First-principles data

BeZnSi₂Bi₄ [I4̄, tetragonal] by SCAN0 → theoretical band gap 0.76 eV